r²SCAN+U run on NiSeO4·H2O (space group C2/c) finished: Neel temperature = 15 K, mean field temperature = 21 K, Curie Weiss temperature = -12 K, magnon bandwidth = 6.5 meV, fastest magnon speed = 2.2 km/s, slowest magnon speed = 1.5 km/s
r2SCAN run on ZrCoRuAl (space group F-43m) finished: mean Bader basin volume (Zr) = 12.2 Å³, mean Bader basin volume (Co) = 15.9 Å³, mean Bader basin volume (Ru) = 22.4 Å³, mean Bader basin volume (Al) = 7.7 Å³
r2SCAN run on Y3ThRu4 intermetallic (space group R-3m, #166) finished: electrons per atom (filled shells, Y 4d) = 2.0, band centre from the Fermi level (filled shells, Y 4d) = -2.01 eV, electrons per atom (filled shells, Th 6d) = 2.8, band centre from the Fermi level (filled shells, Th 6d) = -2.49 eV, electrons per atom (filled shells, Th 5f) = 0.7, band centre from the Fermi level (filled shells, Th 5f) = -1.55 eV
r2SCAN run on InSn4 intermetallic (space group Immm, #71) finished: nearest neighbours (In–Sn) = 3.23 Å, nearest neighbours (Sn–Sn) = 3.25 Å